Calculated properties

We ran HSE on Ca on Y's site in YAG (Y3Al5O12) in Ia-3d (remark: a lower state may be missing; the host's gap may be too narrow; not checked against measurements) and found that its transition level ε(+/−) measured from the VBM is 0.77 eV and its transition level ε(+/−) measured down from the CBM is 5.51 eV. When a neighbouring Fe_Mo + O_S defect pair in a free-standing 2H-MoS$_{2}$ monolayer is calculated with HSE (remark: such values missed their lab check), the transition level ε(−/2−) measured from the VBM is 2.39 eV, the transition level ε(−/2−) measured down from the CBM is -0.17 eV and the (-1/-2) charge transition level relative to the vacuum level is -3.99 eV. When an adatom of Cl on free-standing monolayer ZrNCl (β) is calculated with HSE (remark: such values missed their lab check), the transition level ε(0/−) measured from the VBM is 2.58 eV, the transition level ε(0/−) measured down from the CBM is 0.31 eV and the (0/-1) charge transition level relative to the vacuum level is -4.84 eV. We ran G0W0@r²SCAN + r²SCAN relaxation energies on tin at the sulfur position in zinc-blende ZnS (remark: the host's gap may be too narrow; not converged with the cell's size; not checked against measurements) and found that its transition level ε(−/2−) measured from the VBM is 3.34 eV. We ran DD-RSH-CAM on lead at the aluminum position in Al$_{7}$BN$_{8}$ in No. 8 (an ordered alloy, on the 4b site with 4 N neighbours at a mean 1.90 Å) (remark: spin-orbit coupling matters here, and is left out; this method missed its lab check) and found that its transition level ε(+/0) measured from the VBM is 3.79 eV, its transition level ε(+/0) measured down from the CBM is 2.11 eV, its transition level ε(0/−) measured from the VBM is 4.10 eV and its transition level ε(0/−) measured down from the CBM is 1.79 eV. We ran G0W0@r²SCAN + r²SCAN+rVV10 relaxation energies on titanium at the bismuth position in α-bismuth(III) telluride (remark: spin-orbit coupling matters here, and is left out; less sure for a partly filled d or f shell; not converged with the cell's size; not checked against measurements) and found that its transition level ε(+/0) measured from the VBM is 0.69 eV. When Al on Ge's site next to Al on Ge's site in diamond-cubic Ge in Fd-3m (net spin 0 μB at charge 0 and 1 μB at charge -1) is calculated with HSE (remark: the pair isn't bound at some charges; one charge would lose its carrier to a band), the transition level ε(0/−) measured from the VBM is -0.01 eV and the transition level ε(0/−) measured down from the CBM is 0.80 eV. When substitutional Co on the W site with an adjacent H adatom in freestanding single-layer 2H-WSe$_{2}$ is calculated with r²SCAN+rVV10 with spin–orbit coupling (remark: such values missed their lab check), the transition level ε(−/2−) measured from the VBM is 1.78 eV, the transition level ε(−/2−) measured down from the CBM is -0.37 eV and the (-1/-2) charge transition level relative to the vacuum level is -3.31 eV. When Ge_i in amorphous ZrO$_{2}$ (mean over cells' lowest sites) is calculated with HSE06 on r²SCAN geometries (remark: not checked against measurements; a learned potential made the glass; charge or spin leaves the guest in some cells), the transition level ε(2+/0) measured from the VBM is 3.95 eV. When the molybdenum interstitial in ordered GeSe$_{0.25}$S$_{0.75}$ in No. 2 (an ordered alloy) is calculated with r²SCAN+rVV10 with HSE06 band edges (remark: a lower state may be missing; less sure for a partly filled d or f shell; a charge may not be stable), the transition level ε(3+/2+) measured from the VBM is 0.33 eV, the transition level ε(3+/2+) measured down from the CBM is 1.28 eV, the transition level ε(2−/4−) measured from the VBM is 1.43 eV and the transition level ε(2−/4−) measured down from the CBM is 0.19 eV. We ran DD-r²SCAN on calcium at the tin position in rutile stannic oxide (in its lowest form at each charge) (remark: not checked against measurements) and found that its transition level ε(−/2−) measured from the VBM is 1.81 eV, its pressure coefficient of the energy separation from the VBM up to the (-1/-2) level is -1 meV/GPa and its d[E$_{C}$ − ε(-1/-2)]/dP is 55 meV/GPa. When arsenic at the nitrogen position neighboring the lithium interstitial in GaN (gallium(III) nitride) (in its lowest form at each charge) is calculated with DD-r²SCAN (remark: the pair may not be bound; not checked against measurements), the transition level ε(2+/+) measured from the VBM is 0.24 eV, the pressure coefficient of the energy separation from the VBM up to the (+2/+1) level is -3 meV/GPa and the d[E$_{C}$ − ε(+2/+1)]/dP is 40 meV/GPa. We ran HSE on manganese at the aluminum position in ordered AlSb$_{0.5}$As$_{0.5}$ in No. 115 (an ordered alloy) (remark: spin-orbit coupling matters here, and is left out; less sure for a partly filled d or f shell; this method missed its lab check) and found that its transition level ε(0/−) measured from the VBM is 0.38 eV and its transition level ε(0/−) measured down from the CBM is 0.96 eV. We ran r²SCAN on zinc on a lattice site neighboring the carbon interstitial in Si (silicon) (net spin 0 μB at charge 0 and 1 μB at charge -1, in a metastable form at charge -1) (remark: it has rearranged away from the named sites; the same atoms are lower as another defect; one charge would lose its carrier to a band; this method missed its lab check) and found that its transition level ε(0/−) measured from the VBM is 0.86 eV and its transition level ε(0/−) measured down from the CBM is -0.09 eV. We ran r²SCAN on phosphorus at the oxygen position in β-gallium(III) oxide (on the O site with 3 Ga neighbours at a mean 1.91 Å, net spin 0 μB at charge +3 and 1 μB at charge +2, in a metastable form at charge +3) (remark: it has rearranged away from the named sites; one charge is never the lowest (negative U); this method missed its lab check) and found that its transition level ε(3+/2+) measured from the VBM is 1.82 eV and its transition level ε(3+/2+) measured down from the CBM is 1.21 eV. We ran HSE on In on As's site in CuAu-I ordered InGaAs2 in P-4m2 (an ordered alloy, in its lowest form at each charge) (remark: the spin is unsure; not checked against measurements) and found that its transition level ε(2+/+) measured from the VBM is 0.06 eV, its pressure coefficient of the energy separation from the VBM up to the (+2/+1) level is -37 meV/GPa and its d[E$_{C}$ − ε(+2/+1)]/dP is 141 meV/GPa. We ran HISS on rhodium at the indium position in InP (indium(III) phosphide) (net spin 2 μB at charge 0 and 3 μB at charge -1) (remark: the spin is unsure; this method missed its lab check) and found that its transition level ε(0/−) measured from the VBM is 0.75 eV and its transition level ε(0/−) measured down from the CBM is 0.98 eV. When InP (F-43m) is measured, the defect level above the valence band is 0.73 eV (for Rh, single acceptor, substitutional on cation site, hole trap, approximate, deep level transient spectroscopy). We ran HSE06 on r²SCAN geometries on Pd_i in amorphous Si$_{3}$N$_{4}$ (mean over cells' lowest sites) (remark: not checked against measurements; a learned potential made the glass; the guest binds to a flaw of the glass in some cells) and found that its transition level ε(2+/+) measured from the VBM is 0.91 eV and its transition level ε(+/0) measured from the VBM is 1.47 eV. We ran HSE on copper at the magnesium position in ordered Mg$_{0.75}$Cd$_{0.25}$Te in No. 215 (an ordered alloy) (remark: spin-orbit coupling matters here, and is left out; less sure for a partly filled d or f shell; a charge may not be stable; the host's gap may be too narrow; this method missed its lab check) and found that its transition level ε(+/0) measured from the VBM is 0.06 eV and its transition level ε(+/0) measured down from the CBM is 2.69 eV. When molybdenum at the aluminum position in ordered Ga$_{0.875}$Al$_{0.125}$As in No. 216 (an ordered alloy) is calculated with DD-RSH-CAM (remark: spin-orbit coupling matters here, and is left out; less sure for a partly filled d or f shell), the transition level ε(+/0) measured from the VBM is 0.95 eV, the transition level ε(+/0) measured down from the CBM is 0.76 eV, the transition level ε(0/−) measured from the VBM is 1.33 eV and the transition level ε(0/−) measured down from the CBM is 0.38 eV. When the gold interstitial in ferroelectric LN in No. 161 is calculated with r²SCAN with HSE06 band edges (remark: a lower state may be missing; spin-orbit coupling matters here, and is left out; less sure for a partly filled d or f shell; the host's gap is unsure; the guest may have taken a host atom's site), the transition level ε(3+/+) measured from the VBM is 2.37 eV and the transition level ε(3+/+) measured down from the CBM is 2.67 eV. When bromine at the selenium position in ordered Mg$_{0.25}$Zn$_{0.75}$Se in No. 215 (an ordered alloy) is calculated with HSE06 + a hydrogenic model with r²SCAN's band mass (remark: the host's gap may be too narrow; this method missed its lab check), the transition level ε(+/0) measured from the VBM is 2.61 eV and the transition level ε(+/0) measured down from the CBM is 0.03 eV. We ran DD-r²SCAN on arsenic at the germanium position in rutile germania in No. 136 (net spin 1 μB at charge 0 and 0 μB at charge -1) (remark: one charge is never the lowest (negative U)) and found that its transition level ε(0/−) measured from the VBM is 4.07 eV and its transition level ε(0/−) measured down from the CBM is 0.93 eV. We ran HSE on tungsten at the indium position neighboring a zinc-on-gallium antisite defect in InGaZnO$_{4}$ (IGZO) in No. 10 (with its cations ordered, on the In site with 6 O neighbours at a mean 2.19 Å, net spin 1 μB at charge +1 and 2 μB at charge 0, in a metastable form at charge +1) and found that its transition level ε(+/0) measured from the VBM is 2.89 eV and its transition level ε(+/0) measured down from the CBM is 0.13 eV. When carbon at the oxygen position neighboring phosphorus at the silicon position in α-quartz silicon dioxide in No. 154 (net spin 1 μB at charge +2 and 2 μB at charge +1, in a metastable form at charge +1) is calculated with HSE (remark: one charge is never the lowest (negative U); it has rearranged away from the named sites; the pair isn't bound at some charges), the transition level ε(2+/+) measured from the VBM is 3.44 eV and the transition level ε(2+/+) measured down from the CBM is 4.38 eV. When an oxygen-site vacancy in cubic cerium dioxide (net spin 1 μB at charge +1 and 2 μB at charge 0) is calculated with HSE, the transition level ε(+/0) measured from the VBM is 2.99 eV and the transition level ε(+/0) measured down from the CBM is 0.64 eV. We ran HSE on substitutional Ga on the Mo site in freestanding 2H-MoTe$_{2}$ monolayer (remark: such values missed their lab check) and found that its transition level ε(+/0) measured from the VBM is 0.25 eV, its transition level ε(+/0) measured down from the CBM is 1.32 eV, its (+1/0) charge transition level relative to the vacuum level is -4.97 eV, its transition level ε(0/−) measured from the VBM is 0.83 eV, its transition level ε(0/−) measured down from the CBM is 0.73 eV and its (0/-1) charge transition level relative to the vacuum level is -4.38 eV. We ran HSE on rhenium at the cadmium position in wurtzite cadmium selenide (remark: spin-orbit coupling matters here, and is left out; less sure for a partly filled d or f shell; a charge may not be stable) and found that its transition level ε(3+/2+) measured from the VBM is 0.19 eV and its transition level ε(3+/2+) measured down from the CBM is 1.40 eV. We ran G0W0@r²SCAN + r²SCAN+rVV10 relaxation energies on the phosphorus interstitial in cristobalite-like germanium diselenide in No. 122 (remark: a lower state may be missing; the guest may have taken a host atom's site; not converged with the cell's size; not checked against measurements) and found that its transition level ε(+/−) measured from the VBM is 1.18 eV. When As on Se's site in MgZn7Se8 in F-43m (an ordered alloy, on the 16e site with 4 Zn neighbours at a mean 2.47 Å) is calculated with DD-RSH-CAM (remark: a charge may not be stable; this method missed its lab check), the transition level ε(3+/+) measured from the VBM is 0.23 eV, the transition level ε(3+/+) measured down from the CBM is 2.97 eV, the transition level ε(+/0) measured from the VBM is 0.64 eV, the transition level ε(+/0) measured down from the CBM is 2.56 eV, the transition level ε(0/−) measured from the VBM is 1.02 eV and the transition level ε(0/−) measured down from the CBM is 2.18 eV. We ran HSE06 on r²SCAN geometries on an additional Y atom in F-doped silica glass (SiOF) with 7% F (mean over cells' lowest sites) (remark: not checked against measurements; the glass is a bond-switching model) and found that its transition level ε(3+/+) measured from the VBM is 3.00 eV. When interstitial carbon neighboring the nitrogen interstitial in 4H-silicon carbide (in its lowest form at each charge) is calculated with r²SCAN (remark: not checked against measurements), the transition level ε(+/−) measured from the VBM is 2.22 eV, the pressure coefficient of the energy separation from the VBM up to the (+1/-1) level is 3 meV/GPa and the d[E$_{C}$ − ε(+1/-1)]/dP is -1 meV/GPa.